Simulation summary

According to r2SCAN, Ag1 Cu6 Si1 [#187] has an electron-phonon resistivity at 300 K of 7.8 micro-ohm cm.

According to r2SCAN, Ag1 Ga1 Mg1 Te3 [#8] (remark: doubtful) has a directional harmonic mean hole mass ⟨1/m_h*⟩⁻¹ of 0.607 m0.

According to TM, Hf1 Zr4 [#71] has a cell volume per atom of 22.6 Å³ per atom.

At the r²SCAN+D3(BJ) level, Se1 Te2 [#186] (+1% axial strain in the [1-100] direction) shows a calculated direct gap E_g,dir of 0.649 eV.

At the r²SCAN-L level, HfNb5C3N3 [P3m1] shows a near-Fermi-level density of states (DOS, window half-width ≈ 0.4 eV) of 0.334 states/eV per atom.

At the optB88-vdW level, Mg3 S7 Se1 Zn5 [#156] shows a directional harmonic mean hole mass ⟨1/m_h*⟩⁻¹ of 0.482 m0.

At the r2SCAN level, Ag2 La1 Se6 Sr2 Y1 [#8] shows a transverse sound velocity v_t of the polycrystalline aggregate of 2.109 km/s and a Debye temperature from elastic wave velocities of 233.0 K.

According to LDA, B2 Ir3 Sr1 [#191] has a near-Fermi-level density of states (DOS, window half-width ≈ 0.2 eV) of 0.172 states/eV per atom.